Within the study of a defect (r2SCAN+rVV10, against HSE06's band edges), Pb substituting for As in Ge2As2Se5 in P-3m1, trigonal is found to have an E_form (mid-gap Fermi level, growth conditions favoring the defect) of -0.32 eV and an E_form (lowest-energy defect site, midgap E_F, growth conditions favouring the defect) of -0.32 eV.

Within the study of a defect (r2SCAN, against HSE06's band edges), F substituting for O in alpha-quartz silicon dioxide in P3221, trigonal is found to have an E_form (mid-gap Fermi level, growth conditions favoring the defect) of 1.06 eV.

Interstitial Zn in Sr3W2O9 in C2/c was studied in the study of a defect (r2SCAN, against HSE06's band edges, with one trapped carrier's self-interaction removed), where its E_form (mid-gap Fermi level, growth conditions favoring the defect) equals 0.29 eV and its formation energy of the interstitial with the Fermi level at midgap, referenced to the pure element equals 0.29 eV.

Within the study of a defect (r2SCAN, against HSE06's band edges), As substituting for Se in MgBeSe2 in I-42d, tetragonal is found to have an E_form (mid-gap Fermi level, growth conditions favoring the defect) of 0.91 eV.

Within the study of a defect (r2SCAN+rVV10, against HSE06's band edges), As substituting for Se in Mg4Se3S in R3m, rhombohedral is found to have an E_form (mid-gap Fermi level, growth conditions favoring the defect) of 1.25 eV.

Within the study of a defect (r2SCAN+rVV10, against HSE06's band edges), a H interstitial in RbCa2As5 in Cmc21, orthorhombic is found to have an E_form (mid-gap Fermi level, growth conditions favoring the defect) of 1.19 eV.

Within the study of a defect (r2SCAN, against HSE06's band edges), an Al interstitial in TbCuW2O8 in P-1, triclinic is found to have an E_form (mid-gap Fermi level, growth conditions favoring the defect) of 4.25 eV and a formation energy of the interstitial with the Fermi level at midgap, referenced to the pure element of -1.82 eV.

A Cu interstitial in SrCa3O4 in Pm-3m, cubic was studied in the study of a defect (r2SCAN, against HSE06's band edges, with one trapped carrier's self-interaction removed), where its E_form (mid-gap Fermi level, growth conditions favoring the defect) equals 4.05 eV and its copper interstitial defect formation energy relative to the pure element, with the Fermi level at midgap equals 4.05 eV.

Within the study of a defect (r2SCAN, against HSE06's band edges), As substituting for S in Ag2Al2Se3S in C2, monoclinic is found to have an E_form (mid-gap Fermi level, growth conditions favoring the defect) of 1.07 eV and an E_form (lowest-energy defect site, midgap E_F, growth conditions favouring the defect) of 1.07 eV.

Within the study of a defect (r2SCAN+rVV10, against HSE06's band edges), In substituting for As in alpha-arsenic(II) sulfide is found to have an E_form (mid-gap Fermi level, growth conditions favoring the defect) of 1.32 eV.

N substituting for Sb in Ga4SnSb2Se in I-42m, tetragonal was studied in the study of a defect (r2SCAN+rVV10, against HSE06's band edges), where its E_form (mid-gap Fermi level, growth conditions favoring the defect) equals 1.97 eV.

Within the study of a defect (r2SCAN+rVV10, against HSE06's band edges), interstitial Na in Sb2AsS2 in C2/m is found to have an E_form (mid-gap Fermi level, growth conditions favoring the defect) of 2.05 eV and a formation energy of the interstitial with the Fermi level at midgap, referenced to the pure element of -0.10 eV.

Zn substituting for B in Mg3BN3 (magnesium boronitride) in P4/mmm, tetragonal was studied in the study of a defect (r2SCAN, against HSE06's band edges), where its E_form (mid-gap Fermi level, growth conditions favoring the defect) equals 1.32 eV and its E_form (lowest-energy defect site, midgap E_F, growth conditions favouring the defect) equals 1.32 eV.

Within the study of a defect (r2SCAN, against HSE06's band edges), C substituting for P in Be2Ge2As3P in C2, monoclinic is found to have an E_form (mid-gap Fermi level, growth conditions favoring the defect) of 1.74 eV and an E_form (lowest-energy defect site, midgap E_F, growth conditions favouring the defect) of 1.74 eV.

Within the study of a defect (r2SCAN, against HSE06's band edges), a N interstitial in y-YDS is found to have an E_form (mid-gap Fermi level, growth conditions favoring the defect) of 5.05 eV and a formation energy of the interstitial with the Fermi level at midgap, referenced to the pure element of 4.02 eV.

A H interstitial in Nd3Se2I5 in Pnma, orthorhombic was studied in the study of a defect (r2SCAN+rVV10, against HSE06's band edges), where its E_form (mid-gap Fermi level, growth conditions favoring the defect) equals 1.85 eV.

A Zn interstitial in GaAl7O12 in R-3, rhombohedral was studied in the study of a defect (r2SCAN, against HSE06's band edges), where its E_form (mid-gap Fermi level, growth conditions favoring the defect) equals 4.77 eV and its formation energy of the interstitial with the Fermi level at midgap, referenced to the pure element equals 4.39 eV.

A vacancy on the O sublattice in orthorhombic calcium hafnium oxide was studied in the study of a defect (r2SCAN, against HSE06's band edges), where its E_form (mid-gap Fermi level, growth conditions favoring the defect) equals -0.60 eV.

A Cu interstitial in Al2SbP in I-42d, tetragonal was studied in the study of a defect (r2SCAN, against HSE06's band edges), where its E_form (mid-gap Fermi level, growth conditions favoring the defect) equals 1.27 eV and its formation energy of the interstitial with the Fermi level at midgap, referenced to the pure element equals 1.18 eV.

Hf on Bi's site in BiS2 in C2/m was studied in the study of a defect (r2SCAN+rVV10, against HSE06's band edges), where its E_form (mid-gap Fermi level, growth conditions favoring the defect) equals 1.32 eV.

Be on Al's site in InAl3Sb4 in P-43m was studied in the study of a defect (r2SCAN+rVV10, against HSE06's band edges), where its E_form (mid-gap Fermi level, growth conditions favoring the defect) equals 0.04 eV.

Within the study of a defect (r2SCAN+rVV10, against HSE06's band edges), As substituting for Se in Sb16Se21S3 in P-1, triclinic is found to have an E_form (mid-gap Fermi level, growth conditions favoring the defect) of 0.56 eV.

Within the study of a defect (r2SCAN+rVV10, against HSE06's band edges, with one trapped carrier's self-interaction removed), Rb substituting for Mg in MgHgTe2 in R3m, rhombohedral is found to have an E_form (mid-gap Fermi level, growth conditions favoring the defect) of 1.60 eV and an E_form (lowest-energy defect site, midgap E_F, growth conditions favouring the defect) of 1.60 eV.

Al substituting for Si in AgCuCdSiTe4 in I-4, tetragonal was studied in the study of a defect (r2SCAN+rVV10, against HSE06's band edges), where its E_form (mid-gap Fermi level, growth conditions favoring the defect) equals 0.13 eV.